{"formula": "Pb2SnSTe2", "sg": "P-3m1", "case": "(11-20) surface, 8.8 Å film", "xc": "SG4", "ionization potential [eV]": 4.3}
{"formula": "In4PAs3", "sg": "Pmn21", "case": "(100) surface, 8.5 Å film", "xc": "HSE06", "ionization potential [eV]": 5.4}